Simulation summary

[r2SCAN] AgS2Sc in P3m1, trigonal: elastic constant C13 = 55.97 GPa, elastic constant C33 = 123.1 GPa, elastic constant C44 = 10.20 GPa, Hill-averaged Poisson ratio = 0.374, isotropic aggregate VP = 4.857 km/s, shear sound speed (polycrystalline) = 2.176 km/s